DFT results

- W at the Σ17 (410)[001] symmetric tilt grain boundary in fcc Cu, one solute atom per 0.79 nm²: RPBE (remark: the same calculation in r2SCAN missed its lab check) E_seg,min (from a bulk Cu substitutional site, negative if bound) -0.39 eV